First-principles data

crystal & system & method & remark & ¹⁷O NMR quadrupolar coupling parameter C_Q [MHz] \\
\hline
low-density amorphous InGaZnO4 (5.53 g/cm³) & O atom (bonded to 1 In, 1 Ga and 2 Zn at 1.88 to 2.26 Å), defect-free, melt-quenched sample 4 & r2SCAN with semicore states & such values missed their lab check; a learned potential made the glass & 3.19 \\